DFT results

We ran r2SCAN meta-GGA on the (10-10) surface of YbAgBi [P63mc] (8.3 Å film) and found that its mean distance to the nearest neighbour is 2.939 Å, its distance between the film's outermost nuclei is 7.059 Å and its shortest distance between two atoms is 2.827 Å.

We ran r2SCAN meta-GGA on the (100) Sr₂In₃ surface [No. 43] (film thickness 8.5 Å) and found that its mean distance to the nearest neighbour is 3.128 Å, its distance between the film's outermost nuclei is 7.192 Å and its shortest distance between two atoms is 2.828 Å.

When the (010) MgCd₅Te₆ surface [No. 8] (film thickness 6.9 Å) is calculated with HSE06 hybrid DFT, the mean distance to the nearest neighbour is 2.784 Å, the distance between the film's outermost nuclei is 4.992 Å and the shortest distance between two atoms is 2.769 Å.

When the (110) surface of Y4TaN5 [I4] (5.3 Å film) is calculated with r2SCAN meta-GGA, the mean distance to the nearest neighbour is 2.171 Å, the distance between the film's outermost nuclei is 4.051 Å and the shortest distance between two atoms is 2.024 Å.